compound; space group; method; energy separation ΔE to the next valence band [eV]
NaCa2SbBr8; P2/m; r2SCAN+rVV10; 0.45
MgTe (magnesium telluride); P6_3/mmc; r2SCAN+rVV10; 0.00
C16H28Cl2Pt; P-1; r2SCAN+rVV10; 0.32
Ba3Se2S; Immm; r2SCAN+rVV10; 0.00
HoY4N5; I4/mmm; r²SCAN; 0.00
K11Cd2Sb5; P-1; r2SCAN+rVV10; 0.00
C4H11ClSi; Pna2_1; r2SCAN+rVV10; 0.00
C-type indium metaphosphate; -; r²SCAN; 0.00
rutile germanium(IV) oxide; P4_2/mnm; r²SCAN; 0.72
Bi2HfS5; Cmcm; r2SCAN+rVV10; 0.36
KCaF3; Pnma; r²SCAN; 0.00
C11H7ClFN3O; Cc; r2SCAN+rVV10; 0.00
HfSnS3; Pnma; r2SCAN+rVV10; 0.15
K2Zn2(SO4)3; P2_13; r²SCAN; 0.00
Ba3PbBr4F4; P4mm; r2SCAN+rVV10; 0.00
C24H18Cl4N2O8; P-1; r2SCAN+rVV10; 0.72
Ba3AlF9; Pnma; r²SCAN; 0.00
Ti2NiPtGe2; Pm; r²SCAN; 0.01
C10H16Ag2I4N4; P-1; r2SCAN+rVV10; 0.11
Cs4La3YS8; R-3m; r2SCAN+rVV10; 0.00
Ag3AuF6; P2_1/c; r²SCAN; 0.03
Ca3GaN3; P63/m; r²SCAN; 0.04
DyMoO4F; P21/c; r²SCAN; 0.02
PbYSbI2; P3m1; r2SCAN+rVV10; 0.22